First-principles data

crystal & space group & system & theory & max. long-lived d moment (PM state) [Bohr magnetons] & maximum instantaneous local moment of a d shell [Bohr magnetons] & quasiparticle mass renormalisation \\
\hline
NbW$_3$ & No. 71 & pressure: 8 GPa & PBEsol+DMFT & 0.000 & 1.696 & 1.018 \\